First-principles data

The reaction La-O-H* + GaMe3 → La-O-GaMe2* + CH4 (next cycle's ligand exchange; following O-H* + LaCp3 → O-La(C5H5)2* + CpH and then O-La(C5H5)2* + H2O → O-La(C5H5)(OH)* + CpH and then O-La(C5H5)(OH)* + H2O → O-La(OH)2* + CpH; the grafted La is bonded to two O and two OH of the surface) on α-cristobalite SiO2(101) with 4.9 single silanols per nm² (1.63 nm² cell) was studied in HSE06-D3(BJ)//r2SCAN+rVV10 (remark: the starting surface has a lower form), where its energy of the slab's lowest unoccupied state relative to the vacuum level after reaction and removal of any gas-phase product equals -1.13 eV.

The etch step (*Si)2(*SiH)Si• + CF4(g) → (*Si)2(*SiH)SiF + CF3(g) (the dangling bond taking F from CF4) on Si(100)-(2×1):H with one H per dimer atom (1.18 nm² cell) was studied in HSE06-D3(BJ)//r2SCAN+rVV10 (remark: its k-points omit Γ, so the gap may be too wide), where its slab LUMO energy vs. vacuum after reaction, with any gas-phase product removed equals -3.61 eV.